Computed values

1. AlN(10-10) whose top Al and N atoms carry one NH2 and one H respectively, after Br has displaced 1.1 NH2 per nm², 0.93 nm² slab cell: RPBE//r2SCAN+rVV10 shift of the vacuum level from the unmodified surface, relative to the potential deep in the slab 0.48 eV
2. bare Cu(111) surface, Cl atom (bonded to W) of intact adsorbed WCl5, surface concentration Γ = 1.14 nm⁻²: r2SCAN+rVV10 (remark: may be in another magnetic state) Cl–W bond length 2.30 Å, height relative to the topmost heavy atom of the surface before adsorption 4.5 Å
3. crystalline GaAlAs2 (P-4m2) with 3.4×10²⁰ cm⁻³ of O impurities at 1.56% As-site occupancy, ordered alloy, periodic array of neutral dopants, at the undoped r2SCAN lattice, site symmetry mm2, no spin-orbit coupling: DFT-r2SCAN (remark: not checked against measurements; another form is close in energy, and other methods may prefer it) shift on doping of the fourth-lowest level into which the conduction band edge splits (majority spin) 0.202 eV, spectral weight of the fourth-lowest level into which the conduction band edge splits (majority spin) 9 %
4. polar orthorhombic (Pca21) Hf0.5Zr0.5O2 with Ce on 6.25% of the cation sites, (001) film at +3% biaxial strain, one quasi-random Hf15Zr15Ce2O64 cell, uniform polarization reversal with oxygen crossing the cation planes, through Pbcm: r2SCAN+rVV10 average anion displacement relative to the cations 0.780 Å, mean effective charge of an anion over its switching displacement -2.12 e
5. IrO2 (#136), platinum diffusion by exchange with a vacancy, occupying the Ir lattice site, associated with a missing Ir atom: PBEsol on r2SCAN geometries (remark: not checked against measurements; a structure wasn't relaxed in its final electronic state) solute–vacancy binding energy (positive = attractive) 0.08 eV
6. O interstitial near the amorphous Al2O3/amorphous InGa3Zn2O8 interface, site in a-InGa3Zn2O8 at 0.2 Å from interface no. 1, bound to 1 O in the +2 state and to 2 Ga plus 2 Zn in the -2 state: HISS (remark: one site in one model; shallow levels aren't counted; includes a wider rearrangement of the stack; the defect moves or rebonds away from this site; its depth differs with its charge) stable charge state q at EF = EV (amorphous InGa3Zn2O8) 2 e, defect charge state with the Fermi level at the conduction band edge of amorphous InGa3Zn2O8 -2 e
7. gas-phase dissociative ionization e⁻ + GeMe2(CF3) → GeMe2 + CF3⁺ + 2 e⁻: CCSD(T)//ωB97X-D3(BJ) (remark: not checked against measurements; a structure keeps a stray imaginary mode) thermodynamic threshold (T = 0 K) 11.18 eV
8. AlZr3 (#221), nitrogen–vacancy complex (N_{i}–Vac_{Zr}): LAK + defect scattering theory (remark: not checked against measurements) dilute-limit defect resistivity per at.% 52.7 μΩ cm per at.%